| formula | symmetry | functional | absorption cross section per particle volume (C_abs/V) for a small sphere immersed in water, 400 to 700 nm [μm²/μm³] | absorption cross section per particle volume (C_abs/V) for a small sphere immersed in water, 700 to 1350 nm [μm²/μm³] |
|---|---|---|---|---|
| NiTe | R-3m | r2SCAN+rVV10 | 33 | 5.8 |
| Pd5SnTi | P4/mmm | r²SCAN | 9.6 | 2.2 |
| Ge2MoPt2Si | Pmc21 | r²SCAN | 9.0 | 3.7 |
| F6RbZn2 | P-31m | r²SCAN | 15 | 7.7 |
| Al2GeRu3 | Cmmm | r²SCAN | 14 | 14 |
| MgPdSc | P-62m | r²SCAN | 26 | 5.2 |
| NiAs-type CoS | P63/mmc | r²SCAN | 21 | 7.3 |
| NbPSr | P4/nmm | r2SCAN+rVV10 | 14 | 9.1 |